Calculated properties

Within r2SCAN+rVV10, a surface Mo atom (bonded to 10 Mo, and to C and O of the adsorbate; level with the adsorbate-free surface's top heavy atom; one of 3 alike) beside the adsorbed product of the step CoCp(CO)2 → Co(C5H5)(CO)* + CO* on Mo(110) (clean surface) (adsorbed at a surface density of 0.89 × 10¹⁴ per cm²) (remark: the product may have lower forms) is found to have a length of the shortest molybdenum–molybdenum bond of 2.63 Å, a d_max(Mo–Mo) of 3.19 Å, a surface–adsorbate Mo–C bond length of 2.32 Å and a surface–adsorbate Mo–O bond length of 2.35 Å.